Calculated properties

- orthorhombic CoPt5 [Cmmm]: N12 formation energy 0.0 eV/atom
- orthorhombic Cu2GeSSe2 [Cmc21]: DFT-HSE06 formation energy -0.4 eV/atom